Calculated properties

Task: estimate the LDA result for an antiparallel bilayer of CdCl2 on GaSe in AbbA CbA stacking (sites lettered from the bottom, anions in capitals, strained to a common lattice) (remark: not checked against measurements).
Answer: stacking energy relative to AbbA BaC 0.87 meV per unit cell, spacing of the atomic planes bounding the van der Waals gap 2.979 angstrom, dipole potential step (upper vacuum relative to lower vacuum) 77.4 mV, interlayer shear mode of rigid layers 15.3 cm⁻¹ and rigid-layer breathing mode frequency 27.9 cm⁻¹